Calculated properties

Within r²SCAN+D3(BJ), CuAu-ordered CuAlSe2 (P-4m2) is found to have an energy relative to the I-42d structure of 100.8 meV/atom.
orthorhombic SiS2 (Ibam) was studied in CAM-B3LYP (remark: doubtful: it includes the strain energy of another functional's geometry), where its energy relative to the I-42d structure equals -33.37 meV/atom.
copper indium sulfide (R3m) was studied in rSCAN (remark: doubtful: it includes the strain energy of another functional's geometry), where its energy relative to the I-42d structure equals 73.56 meV/atom.
CuInTe2 (Pmn21) was studied in rev-vdW-DF2 (remark: doubtful: it includes the strain energy of another functional's geometry), where its energy relative to the I-42d structure equals 38.94 meV/atom.
AGSe (Pmn21) was studied in MACE-MPA-0 (machine-learned potential), where its energy relative to the I-42d structure equals 80.89 meV/atom.
Within PET-OMAD-S (machine-learned potential), silver indium telluride (P-4m2) is found to have an energy relative to the I-42d structure of 4.59 meV/atom.
Within r²SCAN+rVV10, germanium(IV) sulfide (P42/nmc) is found to have an energy relative to the I-42d structure of 25.94 meV/atom.
Within DFT-PBEsol, AgAlS2 (P3m1) is found to have an energy relative to the I-42d structure of 26.94 meV/atom.
ordered HgS0.5Se0.5 (P-4m2) was studied in PET-OMat-S (machine-learned potential), where its energy relative to the I-42d structure equals 2.33 meV/atom.
zinc tin arsenide (P-4m2) was studied in DFT (LDA) (remark: doubtful: it includes the strain energy of another functional's geometry), where its energy relative to the I-42d structure equals 4.25 meV/atom.
Within DFT (LDA), silver aluminium selenide (P42/m) (remark: doubtful: it includes the strain energy of another functional's geometry) is found to have an energy relative to the I-42d structure of 111.0 meV/atom.